tetragonal Ir4Ru5 (space group I4/mmm) by PBEsol → DOS within ~0.4 eV of EF 0.912 states/eV per atom
copper, substitutional Bi dopant (Bi_Cu), sublattice concentration 1/27 by PBEsol (remark: doubtful) → DOS within ~0.4 eV of EF 0.326 states/eV per atom
rhombohedral silver indium diselenide (space group R-3m) by LDA → DOS within ~0.4 eV of EF 0.363 states/eV per atom
LaIrZn (space group Imma) by LDA → DOS within ~0.4 eV of EF 0.666 states/eV per atom
tetragonal TiAu8 (space group I4/mmm), neutral Au monovacancy (V_Au) (next to 11 Au and 1 Ti), 27-atom host supercell by r2SCAN+SOC → DOS within ~0.4 eV of EF 0.643 states/eV per atom
tetragonal MnPtNi2 (space group I-4m2) by r2SCAN → DOS within ~0.4 eV of EF 0.909 states/eV per atom, spin polarization near the Fermi level -51.86 %, maximum atom-resolved spin moment 3.850 μ_B
rhombohedral InSnSb2 (space group R-3m), Ga at the In position (Ga_In), sublattice concentration 1/7 by PBEsol → DOS within ~0.4 eV of EF 0.507 states/eV per atom
tetragonal ZrAu2 (space group I4/mmm) by r2SCAN → DOS within ~0.4 eV of EF 0.492 states/eV per atom
hexagonal Ni6Zn2Ge (space group P-62m), neutral Ge on the Ni site (Ge_Ni) (12-fold site), 27-atom host supercell by PBEsol → DOS within ~0.4 eV of EF 0.782 states/eV per atom
OsOCl2 (space group Immm), F substituting for O, 1 in 9 by rVV10 (remark: doubtful) → DOS within ~0.4 eV of EF 0.273 states/eV per atom
cubic manganese aluminum (space group Pm-3m), In at the Mn position (In_Mn), sublattice concentration 1/16 by HSE06 → DOS within ~0.4 eV of EF 0.326 states/eV per atom, spin polarization near the Fermi level -49.36 %, maximum atom-resolved spin moment 4.070 μ_B
cubic YRu4P12 (space group Im-3), Cl at the P position (Cl_P), sublattice concentration 1/24 by r2SCAN → DOS within ~0.4 eV of EF 0.106 states/eV per atom